Simulation summary

* rutile MgF2 (P42/mnm), substitutional barium impurity at the magnesium site (BaMg): DFT (r2SCAN) net atomic charge of Ba from Bader analysis, defect charge state 0 1.69 e